formula	symmetry	system	theory	remark	result	measured
wurtzite InAs	P63mc	(10-10) surface, 11.2 Å film	WC	doubtful: it includes the strain energy of another functional's geometry	surface energy 0.48 J/m²	InAs (F-43m): surface energy 0.43 J/m² (single crystal, (110) face, indentation)
ZnMgO$_2$(100) surface	#65	7.8 Å thin film	SevenNet-l3i5 (machine-learned potential)	-	surface energy 2.55 J/m²	-
Al$_4$CuMn	#97	neutral Mn$_{\mathrm{Al}}$ center, calculated in a cell of 24 atoms	DFT-PBE	-	mean outward shift of the defect site's first shell of neighbours -0.025 Å; largest shift of a host atom 0.096 Å	-
PdTa$_2$S$_6$	#12	neutral Pd$_{\mathrm{Ta}}$ center, calculated in a cell of 27 atoms	PBE+D3(BJ)	-	mean outward shift of the defect site's first shell of neighbours 0.040 Å; largest shift of a host atom 0.326 Å	-
Hg$_2$K	-	slab model of the (110) surface, thickness ≈ 9 Å, Ag substituted for the outermost Hg	DFT-r2SCAN	doubtful	density of states within about 0.2 eV of the Fermi level 0.426 states/eV per atom	-
copper diselenide(100) surface	#58	9.9 Å thin film	optB88-vdW	-	density of states within about 0.2 eV of the Fermi level 0.583 states/eV per atom	-
Tc$_2$NbTa	-	slab model of the (110) surface, thickness ≈ 9 Å, Zr substituted for the outermost Ta	rev-vdW-DF2	-	work function 4.63 eV	-
Ru$_2$VTa(110) surface	#123	4.1 Å thin film	PET-OMat-S (machine-learned potential)	-	surface energy 2.55 J/m²	-
Cu$_4$AgNi	#8	-	DFT-PBE	-	volume 12.8 Å³ per atom	-
NbSSe	#160	isolated sheet, 3L	PBE+D3(BJ)	-	cleavage energy 0.61 J/m²	-
cesium nickel chloride(11-20) surface	#194	7.1 Å thin film	vdW-DF2	-	net moment 0.40 μB per atom	-
BeAu(001) surface	#198	9.3 Å thin film	DFT-PBE	-	density of states within about 0.2 eV of the Fermi level 0.259 states/eV per atom	-
Ba2CaMoO6	I4/m	F substituting for O (6-fold site), 16.7% F	TPSS	-	calculated widest gap near the Fermi level 2.224 eV; calculated gap between filled and empty levels 0.000 eV	-
GaAlSc$_3$N$_5$	#63	-	DFT-PBEsol	doubtful: it includes the strain energy of another functional's geometry	energy of formation -1.46 eV per atom	-
Hf5C2N3	R-3m	-	PET-OMAD-S (machine-learned potential)	-	volume 11.7 Å³ per atom	-
antifluorite lithium sulfide	#225	neutral V$_{\mathrm{S}}$ center, calculated in a cell of 48 atoms	optB88-vdW	-	calculated widest gap near the Fermi level 1.939 eV; calculated gap between filled and empty levels 1.414 eV	-
Sn$_2$S$_3$Se	#6	isolated sheet, 2L	PBE+D3(BJ)	doubtful	electron affinity 5.45 eV	-
In$_3$YN$_4$	#47	Pb$_{\mathrm{In}}$ center (site 1 of 2), x_Pb = 8.33%	DFT-PBEsol	-	lattice constant a 3.356 Å; lattice constant b 4.777 Å; lattice constant c 6.617 Å; mean distance from the doped site to its 6 nearest neighbours 2.402 Å; change in volume per atom 1.776 %	-
β-indium monoselenide	#194	isolated sheet, 1 layer thick	r²SCAN+D3(BJ)	without LO-TO splitting	top optical phonon 229 cm⁻¹	-
AlCrTaC	#164	-	DFT-PBEsol	doubtful: the average over energy may be far from the value at the Fermi level itself, and can even change the other way	density of states within about 0.4 eV of the Fermi level 0.598 states/eV per atom	-
GeSiO$_4$(010) surface	#9	8.9 Å thin film	DFT-PBEsol	doubtful: it includes the strain energy of another functional's geometry	surface energy 1.51 J/m²	-
Co3PdSi4	R3	-	DFT-PBEsol	-	lattice constant a 6.322 Å; lattice constant c 7.874 Å	-
AgNi	#123	-	rSCAN	doubtful	density of states within about 0.4 eV of the Fermi level 0.956 states/eV per atom; spin polarisation near the Fermi level -54.83 %	-
GeSi$_3$	#156	neutral V$_{\mathrm{Si}}$ center (next to 1 Ge and 3 Si), 72-atom cell, Si-rich growth conditions	r²SCAN+rVV10	doubtful	defect formation energy 3.42 eV	-
rubidium manganese bromide(10-10) surface	#194	19.8 Å thin film	DFT-PBE	-	electron affinity 3.45 eV	-
Al$_2$GaScN$_4$	#111	-	DFT-HSE06	-	calculated band gap 4.36 eV	-
SnZrHf$_2$Si$_4$O$_{16}$	#115	-	PBE0	doubtful: it includes the strain energy of another functional's geometry	energy of mixing from HfSnSi2O8 and HfZrSi2O8 in the I-4m2 structure 0.283 meV/atom	-
NaAuO2	C2/m	(100) surface, 8.9 Å film	PBE0@PBE	-	ionization potential 7.19 eV	-
Nb$_2$ScYO$_8$	#3	-	DFT-PBEsol	-	mean electronic relative permittivity 5.323; long-wavelength refractive index (mean over directions) 2.307	-
CoFe	Cmmm	(100) surface, 9.7 Å film	DFT-PBE	doubtful	net moment 2.22 μB per atom	-
Mg3Cu5	Amm2	(010) surface, 12.0 Å film	DFT-PBE	-	work function 4.24 eV	-
D03 CoFe$_3$	#225	-	MEAM (force field)	-	energy of mixing from Fe and Co in the Im-3m structure -30.72 meV/atom	-